Calculated properties

- monoclinic Ru$_2$RhNi in #10: GGA-PBEsol aggregate compressional wave velocity V$_P$ 6.662 km s⁻¹, polycrystalline transverse sound velocity 3.764 km s⁻¹, Debye temperature derived from elastic moduli 533.2 K
- monoclinic MgCdZn$_3$SSe$_4$ in #8: GGA-PBEsol aggregate compressional wave velocity V$_P$ 4.331 km s⁻¹, polycrystalline transverse sound velocity 2.166 km s⁻¹, Debye temperature derived from elastic moduli 252.6 K